Simulation summary

melt-quenched amorphous InGaZnO4 (quench rate 270 K/ps), O atom (bonded to 2 In and 1 Zn; 2.73 Å from the defect) at interstitial H (charge -1; as H on metal; nearest metals In at 1.8 Å, In at 2.8 Å, Zn at 3.1 Å, Ga at 3.1 Å and Zn at 3.3 Å) by r²SCAN (remark: not checked against measurements; a learned potential made the glass; usually not the lowest form at this charge; without the cell's charged background, about 0.2 eV higher per unit of positive charge; with the core hole its sign may differ) -> initial-state O 1s binding-energy shift (relative to its element's mean in the defect-free film) -0.92 eV, initial-state O 1s binding-energy shift (relative to the same atom without the defect) -0.04 eV